According to r2SCAN meta-GGA, Ba2BeF6 [C2/c] has a volumetric mass density of 4.62 g cm⁻³, a decomposition energy (negative if stable) of 24 meV atom⁻¹ and a cohesive energy of 5.46 eV per atom.